Simulation summary

## amorphous HfO2 with 6.7 F per nm², surface Hf atom (bonded to 5 O and F, and to C of the adsorbate; 3.3 Å below the adsorbate-free surface's top heavy atom) beside intact adsorbed AlMe3, coverage 0.84 per nm²
r2SCAN ΔSCF on r2SCAN+rVV10 geometries results
remark: its lab check passed, but had no case like this; one small patch, and a learned potential made the glass; the surface is metastable, as it has a lower form; its calibration, in a metal, may not carry over; less sure for a transition metal in a compound
binding energy E<sub>b</sub> of the hafnium 4f7/2 level with respect to the vacuum level of the surface without adsorbates (calibrated to one measured line): 22.67 eV